r²SCAN gives half-Heusler ScPdSb (biaxially strained by +1% in the (001) plane) a density of 7.022 g/cc, a mean distance to the closest neighbouring atom of 2.758 Å, a shortest Sc nearest-neighbour distance of 2.758 Å, a distance from scandium to the furthest atom in its first coordination sphere of 2.758 Å and an out-of-plane strain ε⊥ for the (001) orientation of -0.995 %. r²SCAN predicts that Hg5MnSe2Te4 [P3m1] (remark: not the ground state) has a density of 7.265 g/cc, a mean distance to the closest neighbouring atom of 2.734 Å, an a-axis length of 4.539 Å, a lattice parameter c of 22.11 Å and a ⟨d⟩ from the Mn site to its 4 NNs of 2.744 Å. r²SCAN predicts that B3As2Sb [P-4m2] has a density of 5.572 g/cc, a mean distance to the closest neighbouring atom of 2.129 Å, an a-axis length of 3.493 Å, a lattice parameter c of 14.85 Å and a ⟨d⟩ from the As site to its 4 NNs of 2.105 Å. r²SCAN gives RbScS2 [P63/mmc] a density of 3.314 g/cc, a mean distance to the closest neighbouring atom of 2.786 Å, an a-axis length of 3.851 Å, a lattice parameter c of 15.18 Å and a ⟨d⟩ from the Rb site to its 6 NNs of 3.271 Å. HSE06 predicts that In2Al4N3P3 [Cm] has a density of 3.972 g/cc, a mean distance to the closest neighbouring atom of 2.059 Å, an a-axis length of 18.82 Å, a b of 3.621 Å, a lattice parameter c of 5.797 Å and a β (conventional cell) of 90.59 degrees. r2SCAN+D3(BJ) predicts that ordered SnS1.5Te0.25Se0.25 [P1] has a density of 4.777 g/cc, a mean distance to the closest neighbouring atom of 2.611 Å, an a-axis length of 6.673 Å, a b of 7.464 Å, a lattice parameter c of 7.466 Å and a mean bond length at the Se site for 3-fold coordination of 2.702 Å. r²SCAN predicts that CsKSe [R-3m] has a density of 3.160 g/cc, a mean distance to the closest neighbouring atom of 3.365 Å, an a-axis length of 5.659 Å, a lattice parameter c of 28.54 Å and a ⟨d⟩ from the K site to its 3 NNs of 3.383 Å. r2SCAN+D3(BJ) predicts that Sn2TiSe6 [R-3] has a density of 5.580 g/cc, a mean distance to the closest neighbouring atom of 2.620 Å, an a-axis length of 6.533 Å, a lattice parameter c of 18.34 Å and a ⟨d⟩ from the Ti site to its 6 NNs of 2.597 Å. r²SCAN gives HgCu3O2 [P2] a density of 7.872 g/cc, a mean distance to the closest neighbouring atom of 1.925 Å, an a-axis length of 5.179 Å, a b of 4.108 Å, a lattice parameter c of 8.699 Å and a β (conventional cell) of 105.3 degrees. PBEsol gives BaCa3ZnTe5 [Cm] a density of 4.978 g/cc, a mean distance to the closest neighbouring atom of 2.999 Å, an a-axis length of 14.78 Å, a b of 4.396 Å, a lattice parameter c of 11.18 Å and a β (conventional cell) of 118.0 degrees. r²SCAN gives ordered Cd0.25Zn0.75O [R3m] a density of 6.047 g/cc, a mean distance to the closest neighbouring atom of 1.983 Å, an a-axis length of 3.282 Å, a lattice parameter c of 32.91 Å and a ⟨d⟩ from the Cd site to its 4 NNs of 2.160 Å. r2SCAN+D3(BJ) gives aluminum monotelluride (AlTe) [Fm-3m] a density of 5.267 g/cc, a mean distance to the closest neighbouring atom of 2.899 Å, an a-axis length of 5.798 Å and a minimum distance from Al to any other atom of 2.899 Å. r²SCAN predicts that ScAl2Si [Cmcm] has a density of 3.116 g/cc, a mean distance to the closest neighbouring atom of 2.607 Å, an a-axis length of 3.756 Å, a b of 9.670 Å, a lattice parameter c of 7.453 Å and a ⟨d⟩ from the Sc site to its 13 NNs of 3.014 Å. r²SCAN gives BeCd2ZnSe4 [R3m] a density of 5.263 g/cc, a mean distance to the closest neighbouring atom of 2.439 Å, an a-axis length of 4.063 Å, a lattice parameter c of 40.73 Å and a ⟨d⟩ from the Be site to its 4 NNs of 2.375 Å. r²SCAN predicts that In4N3P [P3m1] has a density of 6.209 g/cc, a mean distance to the closest neighbouring atom of 2.209 Å, an a-axis length of 3.678 Å, a lattice parameter c of 12.15 Å and a ⟨d⟩ from the P site to its 4 NNs of 2.474 Å. r²SCAN predicts that Ba2Zn2SiPb [P-6m2] has a density of 5.903 g/cc, a mean distance to the closest neighbouring atom of 2.941 Å, an a-axis length of 4.574 Å, a lattice parameter c of 9.950 Å and a ⟨d⟩ from the Pb site to its 3 NNs of 2.641 Å.